{"compound": "YBiO2F2", "space_group": "P-4m2, tetragonal", "method": "PBEsol", "atomic volume [Å³/atom]": 13.9}
{"compound": "Ag2ZnGeS3Se", "space_group": "Cm, monoclinic", "method": "PET-OMat-S+D3(BJ) (machine-learned potential)", "atomic volume [Å³/atom]": 21.9}
{"compound": "Ti2RuB2", "space_group": "P4/mbm", "method": "TPSS", "atomic volume [Å³/atom]": 10.8}
{"compound": "YBiO3", "space_group": "R-3", "method": "r²SCAN", "atomic volume [Å³/atom]": 15.5}